HSE06 on r2SCAN geometries gives an In atom (bonded to 5 O; 3.97 Å from the defect) at an O vacancy (charge +2; the missing O was bonded to 2 Ga and 1 Zn; nearest metals Zn at 2.3 Å, Ga at 2.5 Å, Ga at 2.7 Å, In at 3.3 Å and Ga at 3.8 Å) in low-density non-crystalline InGaZnO4 (mass density 5.24 g/cm³) (remark: such values missed their lab check, which had only other elements; a learned potential made the glass; includes a lasting rearrangement of the glass) a quadrupole coupling constant C_Q of ¹¹⁵In of 165 MHz.